Computed values

crystal; symmetry; case; method; strain energy per atom [meV/atom]; average in-plane normal stress (+ tensile, − compressive) [GPa]
BiSb₃SeTe₅; R3m, no. 160; (0001) in-plane biaxial strain of -2%; MACE-MPA-0+D3(BJ) (machine-learned potential); 4.476; -1.163
hafnium carbide; P6₃mc, no. 186; (0001) in-plane biaxial strain of -0.5%; revPBE; 0.368; -0.730